Calculated properties

Fe substituting for Zn in B4 ZnO (charge +1, spin 5/2, about C3v symmetry, nucleus: Zn with 4 O at 1.95 to 2.03 Å, 3.26 Å from the atom with the most spin, mean of 9 alike) was studied in PBEsol on HSE06 geometries (remark: the isotropic part lacks core polarization), where its isotropic ⁶⁷Zn hyperfine coupling a equals 1.11 MHz and its axial ⁶⁷Zn hyperfine coupling b (A∥ = a + 2b) equals 0.28 MHz.